Calculated properties

Within DFT (r2SCAN), a manganese dopant on a niobium site (5-fold site) in γ-Nb4N3 [I4/mmm, tetragonal] (site fraction 1/20) is found to have a substitution energy of 1.20 eV.
Sb substituting for Ta in LaTaO4 [Cmc21] (1 in 4) was studied in AM05 (remark: doubtful: it includes the strain energy of another functional's geometry), where its substitution energy equals 5.06 eV.
A tantalum dopant on a titanium site (next to 8 Fe) in Ti4Fe3Ni [Pmmm, orthorhombic] (site fraction 1/16) was studied in DFT (PBEsol), where its substitution energy equals 0.54 eV.
Within PET-OMat-S (machine-learned potential), a zinc dopant on a calcium site in beta-Ca3N2 (site fraction 1/18) is found to have a substitution energy of 1.33 eV.
Within SevenNet-l3i5 (machine-learned potential), a silicon dopant on an antimony site in Ag3SbTe4 [Pmn21, orthorhombic] (site fraction 1/4) is found to have a substitution energy of -0.32 eV.
Cu substituting for Ru in MgLaRu2Ge2 [P4mm] (1 in 8) was studied in hybrid DFT (HSE06) (remark: doubtful: it includes the strain energy of another functional's geometry), where its substitution energy equals 1.71 eV.
Bi substituting for Sb in Zr3Ti3GaSb2 [P-62m] (1 in 6) was studied in PET-OMAD-S (machine-learned potential), where its substitution energy equals 0.92 eV.
Within DFT (PBEsol), Al substituting for Ge (site 1 of 3) in La2Ni3PtGe4 [C222] (1 in 12) is found to have a substitution energy of 0.20 eV.
Within BEEF-vdW, Si substituting for As in Ga6N2P3As [P3m1] (1 in 4) (remark: doubtful: it includes the strain energy of another functional's geometry) is found to have a substitution energy of 0.88 eV.
Within DFT (r2SCAN), a cadmium dopant on an indium site (site 2 of 2) in KYIn2Cl6 [R3, rhombohedral] (site fraction 1/6) is found to have a substitution energy of 1.11 eV.
A gallium dopant on a tungsten site in HfWSi [Pnma, orthorhombic] (site fraction 1/8) was studied in SevenNet-l3i5 (machine-learned potential), where its substitution energy equals 0.43 eV.
Within N12, a chlorine dopant on an oxygen site (site 1 of 8) in Ti2TaNbO8 [Cm, monoclinic] (site fraction 1/32) (remark: doubtful: it includes the strain energy of another functional's geometry) is found to have a substitution energy of 3.57 eV.
A lead dopant on an aluminum site in chalcopyrite AgAlSe2 (site fraction 1/10) was studied in BEEF-vdW (remark: doubtful: it includes the strain energy of another functional's geometry), where its substitution energy equals 2.02 eV.
A lead dopant on a lithium site (6-fold site) in Li2MgCoF6 [R3, rhombohedral] (site fraction 1/8) was studied in DFT (r2SCAN), where its substitution energy equals 4.89 eV.
A tin dopant on a selenium site (site 2 of 3) in enargite-type Cu3PSe4 (site fraction 1/16) was studied in hybrid DFT (HSE06) (remark: doubtful: it includes the strain energy of another functional's geometry), where its substitution energy equals 2.16 eV.
Within PET-OMat-S (machine-learned potential), a selenium dopant on a sulfur site (site 6 of 8) in HfSn2PtS8 [P3m1, trigonal] (site fraction 1/24) (remark: doubtful: it includes the strain energy of another functional's geometry) is found to have a substitution energy of 0.14 eV.
A chlorine dopant on a selenium site (site 1 of 2) in a sheet of Pt3S2Se4 (site fraction 1/12) was studied in PET-OMat-S (machine-learned potential), where its substitution energy equals 0.12 eV.
As substituting for Te (6-fold site) in Te4O9 [R-3] (1 in 8) was studied in r²SCAN+D3(BJ), where its substitution energy equals 1.36 eV.
Within hybrid DFT (HSE06), a magnesium dopant on a titanium site in ZrTi6Sb6 [P6/mmm, hexagonal] (site fraction 1/12) is found to have a substitution energy of 1.48 eV.
Within r²SCAN+SOC, Hg substituting for In in Y5Ag2In [I4/mcm] (1 in 4) is found to have a substitution energy of 0.14 eV.
Within AM05, an antimony dopant on a palladium site in MoSi2-type Ti2Pd (site fraction 1/9) (remark: doubtful: it includes the strain energy of another functional's geometry) is found to have a substitution energy of 0.58 eV.
A cadmium dopant on a silver site in SrMg4AgZn2 [R-3m, rhombohedral] (site fraction 1/4) was studied in DFT (PBEsol), where its substitution energy equals 0.25 eV.
Within OFR2, a ruthenium dopant on an antimony site in SnSb2Te4 [R-3m, rhombohedral] (site fraction 1/8) (remark: doubtful: it includes the strain energy of another functional's geometry) is found to have a substitution energy of 0.63 eV.
A platinum dopant on a nickel site in Co3Ni [P63/mmc, hexagonal] (site fraction 1/6) was studied in vdW-DF-cx (remark: doubtful: it includes the strain energy of another functional's geometry), where its substitution energy equals -0.05 eV.
A chlorine dopant on a sulfur site (site 1 of 6) in Cd7HgS6Te2 [P3m1, trigonal] (site fraction 1/18) was studied in DFT (r2SCAN), where its substitution energy equals 0.47 eV.
Within r²SCAN+SOC, a tantalum dopant on a niobium site in TiNbRu2 [P4/mmm, tetragonal] (site fraction 1/8) is found to have a substitution energy of -0.30 eV.
A zirconium dopant on a calcium site in CaIrInGa2Al [Pmma, orthorhombic] (site fraction 1/4) was studied in DFT (r2SCAN), where its substitution energy equals 0.84 eV.
Within hybrid DFT (HSE06), a platinum dopant on a palladium site (next to 8 Pd and 4 Sn) in Pd2AgSn [P4/mmm, tetragonal] (site fraction 1/16) (remark: doubtful: it includes the strain energy of another functional's geometry) is found to have a substitution energy of 0.15 eV.
Within SCAN+rVV10, a lanthanum dopant on a strontium site in Sr2RuAlO6 [Fm-3m, cubic] (site fraction 1/8) (remark: not the ground state; doubtful: it includes the strain energy of another functional's geometry) is found to have a substitution energy of -2.29 eV.
Within MACE-MPA-0 (machine-learned potential), a lead dopant on a bismuth site in LiGeBiTe3 [P3m1, trigonal] (site fraction 1/4) is found to have a substitution energy of -0.14 eV.
Sb substituting for Te (4-fold site) in K6InTe4Cl [P63mc] (1 in 8) was studied in DFT (LDA) (remark: doubtful: it includes the strain energy of another functional's geometry), where its substitution energy equals 2.13 eV.
A cadmium dopant on an aluminum site in NbRu2Al [Fm-3m, cubic] (site fraction 1/8) was studied in r²SCAN+SOC, where its substitution energy equals 2.63 eV.